Calculated properties

amorphous SiO₂ surface with an OH density of 4.1 nm⁻², reaction O-H* + Mo(NtBu)2(NMe2)2 → O-Mo(NtBu)2(NMe2)* + HNMe2 (Mo(NtBu)2(NMe2)2 = bis(tert-butylimido)bis(dimethylamido)molybdenum) at a full inhibitor layer of trimethoxy(propyl)silane (bound by Si(nPr)(OMe)3 + H* → SiC5H13O2* + CH4O; 2.8 per nm²), supercell area 1.45 nm², p_gas = 10 Pa by transition-state theory on optB88-vdW//r²SCAN+rVV10 (remark: not checked against measurements; from a constrained structure, not a true saddle; one patch of a glass that a learned potential made; the slab has a lower form; with estimated vibrations) → log10 of the surface reaction rate constant relative to the adsorbed state, k in s⁻¹, T = 250 °C -42.8